DFT (LDA) run on Ti3Zr2Ge4(010) surface (space group No. 14), 10.3 Å thick (remark: doubtful: it includes the strain energy of another functional's geometry) finished: surface energy = 2.41 J/m2
DFT-r2SCAN run on Sc2SbS(11-20) surface (space group No. 160), 9.3 Å thick finished: surface energy = 0.96 J/m2
DFT-PBEsol run on Pb3SnSe4 (space group P4/mmm), (110) surface, 12.1 Å film finished: surface energy = 0.17 J/m2
DFT-HSE06 run on Pt3Si(100) surface (space group No. 62), 11.0 Å thick (remark: doubtful: it includes the strain energy of another functional's geometry) finished: surface energy = 1.81 J/m2
PET-MAD-S 1.6 (machine-learned potential) run on Nb2Ta8Zr(001) surface (space group No. 12), 21.4 Å thick finished: surface energy = 2.72 J/m2
rev-vdW-DF2 run on MoTi3N2(100) surface (space group No. 12), 8.5 Å thick (remark: doubtful: it includes the strain energy of another functional's geometry) finished: surface energy = 1.94 J/m2
PET-OMat-S (machine-learned potential) run on GaInNAs(11-20) surface (space group No. 160), 9.3 Å thick finished: surface energy = 0.16 J/m2
DFT-HSE06 run on Ga2In2AsSb3(11-20) surface (space group No. 156), 11.0 Å thick (remark: doubtful: it includes the strain energy of another functional's geometry) finished: surface energy = 0.30 J/m2
DFT-PBEsol run on ZrY2As3(110) surface (space group No. 139), 11.2 Å thick finished: surface energy = 0.71 J/m2
PET-OMat-S (machine-learned potential) run on NiCo5Ru(11-20) surface (space group No. 160), 3.8 Å thick finished: surface energy = 2.46 J/m2
DFT-r2SCAN run on SnNi6Te2(100) surface (space group No. 107), 7.5 Å thick finished: surface energy = 1.17 J/m2
DFT-HSE06 run on Au3Ag2In4 (space group P3m1), (11-20) surface, 6.7 Å film (remark: doubtful: it includes the strain energy of another functional's geometry) finished: surface energy = 0.67 J/m2
PET-OMAD-S (machine-learned potential) run on MoNb(100) surface (space group No. 129), 9.0 Å thick finished: surface energy = 2.63 J/m2
DFT-r2SCAN run on ZnTl2F4(100) surface (space group No. 139), 8.2 Å thick finished: surface energy = 0.29 J/m2
r2SCAN+D3(BJ) run on SnCa2S4(100) surface (space group No. 55), 7.0 Å thick finished: surface energy = 1.10 J/m2
PET-OMat-S (machine-learned potential) run on MgNbPt2 (space group P4/mmm), (110) surface, 6.1 Å film finished: surface energy = 1.78 J/m2
r2SCAN+SOC run on Rb2NaHgF6 (space group I4/m), (100) surface, 9.2 Å film (remark: doubtful: it includes the strain energy of another functional's geometry) finished: surface energy = 0.39 J/m2
EAM (force field) run on Co2TaTi(110) surface (space group No. 123), 6.0 Å thick finished: surface energy = 1.92 J/m2
r2SCAN+rVV10 run on Sn8Co(10-10) surface (space group No. 189), 20.8 Å thick (remark: doubtful: it includes the strain energy of another functional's geometry) finished: surface energy = 0.42 J/m2
MACE-MPA-0 (machine-learned potential) run on LuKO2(11-20) surface (space group No. 166), 6.7 Å thick finished: surface energy = 0.99 J/m2
DFT-HSE06 run on NbYSi(001) surface (space group No. 139), 15.5 Å thick (remark: doubtful: it includes the strain energy of another functional's geometry) finished: surface energy = 0.80 J/m2
WC run on AlGeO3(10-10) surface (space group No. 162), 16.8 Å thick (remark: doubtful: it includes the strain energy of another functional's geometry) finished: surface energy = 1.36 J/m2
DFT-HSE06 run on Pt8Ta(001) surface (space group No. 139), 5.9 Å thick (remark: doubtful: it includes the strain energy of another functional's geometry) finished: surface energy = 2.34 J/m2
PET-OMAD-S (machine-learned potential) run on HgCsBrI2(010) surface (space group No. 11), 10.1 Å thick finished: surface energy = 0.06 J/m2